DFT results

- monoclinic HfO2 (No. 14), Sc at the Hf position complexed with Al at the Hf position (Sc(Hf)–Al(Hf)), charge -1, spin 1/2, about C1 symmetry, nucleus: Hf with 7 O at 2.07 to 2.22 Å, 3.14 Å from the atom with the most spin: DFT-HSE06 (remark: this charge is never the stable one; the isotropic part lacks core polarization) isotropic ¹⁷⁷Hf hyperfine coupling a -7.38 MHz, axial ¹⁷⁷Hf hyperfine coupling b (A∥ = a + 2b) -0.30 MHz